Computed values

Formula; Symmetry; Case; Functional; Remark; Em(V_F) along the lowest-barrier path (HSE06) [eV]
ZnMnF6; R-3; ion: F, by: vacancy, directions: 1; a search for hops corrected in HSE06 (with a learned potential, which alone relaxed some or all structures); here with no correction for the supercell's size; 1.028
Na6CoF8; Fm-3m, No. 225; -; HSE06 (on a learned potential's structures, which DFT didn't relax again where its forces were small, with any size correction from that potential's own relaxations, and in HSE06's lattice); -; 0.918
AgCrF4; P21/c, No. 14; -; HSE06 (on a learned potential's structures, which DFT didn't relax again where its forces were small, with any size correction from that potential's own relaxations, and in HSE06's lattice); here with no correction for the supercell's size; 0.403
BaMg2F6; Pnma, No. 62; ion: F, by: vacancy, directions: 1; a search for hops corrected in HSE06 (with a learned potential, which alone relaxed some or all structures); here with no correction for the supercell's size; 0.765